Computed values

When FeCl4 (Cmmm, No. 65) is calculated with r2SCAN+rVV10, the largest atomic magnetic moment is 3.23 μB, the net magnetization is 0.00 T and the magnetic energy difference ΔE = E_other − EFM (lowest-energy other order) is -3 meV per magnetic atom.
When TaTiO4 (C2/m, No. 12) is calculated with r2SCANh, the largest atomic magnetic moment is 0.42 μB, the net magnetization is 0.15 T and the magnetic energy difference ΔE = E_other − EFM (lowest-energy other order) is 6 meV per magnetic atom.